Simulation summary

## Co-Ni-Cu-Sn compound CoNiCuSn (space group P2₁/m)
GGA-PBE results
shortest interatomic distance: 2.506 Å

## AgAsO₂ (space group C2)
GGA-PBEsol results
shortest interatomic distance: 1.731 Å

## FeTi₂S₄ (iron titanium sulfide) (space group C2/m)
GGA-PBEsol results
shortest interatomic distance: 2.256 Å

## Ru₂Sb₂TeS (space group P2₁)
GGA-PBE results
shortest interatomic distance: 2.392 Å

## HfZrO₄ (hafnium zirconium oxide) (space group P2₁/m)
GGA-PBE results
shortest interatomic distance: 2.073 Å

## InTe (indium telluride) (space group C2/m)
GGA-PBEsol results
shortest interatomic distance: 2.836 Å

## Co-Pd compound Co₆Pd (space group C2/m)
GGA-PBEsol results
shortest interatomic distance: 2.395 Å

## ZnSnAsP (space group Cc)
r²SCAN results
shortest interatomic distance: 2.372 Å

## LaLuO3 (space group P21/m)
r²SCAN results
shortest interatomic distance: 2.197 Å

## Co-Ag-Al compound Co₂Ag₂Al₃ (space group Cm)
GGA-PBE results
shortest interatomic distance: 2.426 Å

## Ge2Sb2Te5 (space group Cm)
GGA-PBEsol results
shortest interatomic distance: 2.739 Å

## Mo2CoS4 (space group C2/m)
GGA-PBE results
shortest interatomic distance: 2.307 Å